Calculated properties

| Crystal | Space group | Theory | Result |
|---|---|---|---|
| C5H9NO3S | P-1 | r2SCAN+rVV10 | electron effective mass 5.00 m_e |
| Ba2Pd4GaSb3 | P-4m2 | r2SCAN | electrons per atom (filled shells, Ba 5p) 6.0; band centre from the Fermi level (filled shells, Ba 5p) -13.39 eV; electrons per atom (filled shells, Pd 4d) 9.4; band centre from the Fermi level (filled shells, Pd 4d) -3.14 eV; electrons per atom (filled shells, Ga 4s) 1.5; band centre from the Fermi level (filled shells, Ga 4s) -5.96 eV |
| PbNaKS₂ | C2/m | HSE06 | calculated least direct gap 2.50 eV; calculated band gap with spin-orbit coupling 2.16 eV; calculated least direct gap with spin-orbit coupling 2.33 eV |
| Fe₂La₂I | P6₃/mmc | r2SCAN+rVV10 | unscreened plasma energy of free electrons 1.97 eV; lowest plasmon 9.34 eV; sunlight absorbed by an opaque piece 53 %; daylight through a 10 nm film 27 %; mean interband ε2 from 800 to 2500 nm 16 |
| Pt₆BBi₂ | C2/m | r2SCAN | volume 17 Å³/atom |
| V₃Zn₂LiO₈ | C2/c | r2SCAN+U | quadrupole coupling size (Zn) 4.72 MHz; highest NQR line (Zn) 1.31 MHz |
| Yb₂EuSbBr₃ | P4/mmm | r2SCAN+rVV10 | permittivity at 633 nm (ε1) 5.9; permittivity at 633 nm (ε2) 2.3 |
| Ta₈B₁₁ | Imm2 | r2SCAN | mean Bader charge (Ta) 1.32 e; mean Bader charge (B) -0.96 e |